Ba4Pt4ZnCd3 (Imm2) by PET-MAD-S 1.6 (machine-learned potential) => formation energy from the elements -0.69 eV/atom
Cu2FeSiS4 (I-42m) by PBEsol (remark: not the ground state) => formation energy from the elements -0.45 eV/atom
hafnium thorium iodide (HfThI8) (I-4m2) by r2SCAN => formation energy from the elements -1.30 eV/atom
Zn3S2Te (P3m1) by r2SCAN-L => formation energy from the elements -0.74 eV/atom